First-principles data

1. cubic Y$_2$O$_3$ [Ia$\bar{3}$, cubic], $\mathrm{Ge_{Y}}$-$\mathrm{N_{O}}$ complex, ground-state structure at each charge state q: DD-r2SCAN (remark: its two charges lie on unlike sites or axes; not checked against measurements) transition level above valence band (0/-2) 5.04 eV, pressure coefficient of the transition level's height above the valence band (0/-2) 65 meV/GPa, pressure coefficient of the transition level's depth below the conduction band (0/-2) -36 meV/GPa
2. cristobalite-like GeSe2 [I-42d], interstitial W: DD-RSH-CAM (remark: a lower state may be missing; spin-orbit coupling matters here, and is left out; less sure for a partly filled d or f shell; this method missed its lab check) transition level above valence band (-3/-4) 2.48 eV, transition level below conduction band (-3/-4) 0.37 eV
3. rhombohedral Sb$_2$Te$_3$, point defect $\mathrm{Fe_{i}}$: HSE06 hybrid DFT (remark: an unsure finite-size correction; a lower state may be missing; spin-orbit coupling matters here, and is left out; less sure for a partly filled d or f shell; this method missed its lab check) transition level above valence band (+2/+1) 0.41 eV, transition level below conduction band (+2/+1) 0.06 eV
4. wurtzite AlN [P63mc], P on Al's site, net spin 1 μB at charge -3 and 0 μB at charge -4: DD-r2SCAN (remark: one charge is never the lowest (negative U); an unsure charge correction) transition level above valence band (-3/-4) 6.04 eV, transition level below conduction band (-3/-4) 0.61 eV
5. 4H-SiC [P63mc], Fe on Si's site, on the hexagonal site of Si, net spin 4 μB at charge 0 and 5 μB at charge -1: r2SCAN meta-GGA (remark: this method missed its lab check) transition level above valence band (0/-1) 0.84 eV, transition level below conduction band (0/-1) 1.77 eV
6. GaAs, $\mathrm{Ga_{As}}$-$\mathrm{S_{As}}$ complex, ground-state structure at each charge state q: HSE06 hybrid DFT (remark: the spin is unsure) transition level above valence band (+1/0) 0.24 eV, pressure coefficient of the transition level's height above the valence band (+1/0) -7 meV/GPa, pressure coefficient of the transition level's depth below the conduction band (+1/0) 124 meV/GPa
7. GaN, $\mathrm{Sn_{Ga}}$-$\mathrm{H_{i}}$ complex, ground-state structure at each charge state q: DD-r2SCAN (remark: the pair may not be bound; not checked against measurements) transition level above valence band (+2/0) 2.30 eV, pressure coefficient of the transition level's height above the valence band (+2/0) -5 meV/GPa, pressure coefficient of the transition level's depth below the conduction band (+2/0) 43 meV/GPa
8. diamond cubic Si [Fd-3m], Pt on Si's site next to Te on Si's site, in its lowest form at each charge: DD-r2SCAN (remark: the spin is unsure) transition level above valence band (+1/0) 0.63 eV, pressure coefficient of the transition level's height above the valence band (+1/0) -2 meV/GPa, pressure coefficient of the transition level's depth below the conduction band (+1/0) -15 meV/GPa
9. cubic BN, $\mathrm{C_{N}}$-$\mathrm{Mg_{B}}$ complex, ground-state structure at each charge state q: r2SCAN meta-GGA (remark: not checked against measurements) transition level above valence band (0/-1) 1.08 eV, pressure coefficient of the transition level's height above the valence band (0/-1) 5 meV/GPa, pressure coefficient of the transition level's depth below the conduction band (0/-1) -1 meV/GPa
10. GaAlSb$_2$ [P$\bar{4}$m2, tetragonal], point defect $\mathrm{As_{i}}$, atomically ordered alloy: r2SCAN+rVV10 with HSE06 band edges (remark: a lower state may be missing; spin-orbit coupling matters here, and is left out; a charge may not be stable) transition level above valence band (+1/0) 0.47 eV, transition level below conduction band (+1/0) 0.63 eV, transition level above valence band (0/-1) 0.55 eV, transition level below conduction band (0/-1) 0.54 eV
11. Si$_2$CN$_4$ [Aea2, orthorhombic], point defect $\mathrm{Gd_{C}}$: r2SCAN with HSE06 band edges (remark: an unsure finite-size correction; the host's gap may be too narrow; this method missed its lab check; 4f levels left out) transition level above valence band (+3/+2) 1.12 eV, transition level below conduction band (+3/+2) 4.65 eV
12. Ga7AlAs8 [F-43m], Cr on Ga's site, an ordered alloy, on the 4a site with 4 As neighbours at a mean 2.46 Å: DD-RSH-CAM (remark: spin-orbit coupling matters here, and is left out; may be too deep; less sure for a partly filled d or f shell; this method missed its lab check) transition level above valence band (0/-1) 0.46 eV, transition level below conduction band (0/-1) 1.25 eV
13. an adatom of Cl on free-standing monolayer MoS2 (2H) under 2% biaxial compression: rev-vdW-DF2 (remark: such values missed their lab check) transition level above valence band (+1/0) 0.08 eV, transition level below conduction band (+1/0) 1.73 eV, transition level relative to the vacuum level (+1/0) -5.99 eV, transition level above valence band (0/-1) 0.96 eV, transition level below conduction band (0/-1) 0.85 eV, transition level relative to the vacuum level (0/-1) -5.11 eV
14. quartz (SiO$_2$) [P3$_2$21, trigonal], $\mathrm{Zr_{Si}}$-$\mathrm{V_{O}}$ complex, net spin moment: 1 μB for charge +1, 0 μB for charge 0: DD-r2SCAN (remark: one charge is never the lowest (negative U)) transition level above valence band (+1/0) 4.45 eV, transition level below conduction band (+1/0) 6.13 eV
15. extra bismuth atom in porous organosilicate glass (SiCOH) with a 2:3 methyl-to-Si ratio, lowest-energy site per supercell, averaged over supercells: r2SCAN meta-GGA (remark: not checked against measurements; the glass is a bond-switching model) transition level above valence band (+2/+1) 0.79 eV, transition level above valence band (+1/0) 2.36 eV, transition level above valence band (0/-1) 5.04 eV
16. single interstitial Ni atom in a-Y$_2$O$_3$, lowest-energy site per supercell, averaged over supercells: r2SCAN meta-GGA (remark: not checked against measurements; a learned potential made the glass) transition level above valence band (+3/+2) 0.40 eV, transition level above valence band (+2/+1) 1.76 eV, transition level above valence band (+1/0) 2.59 eV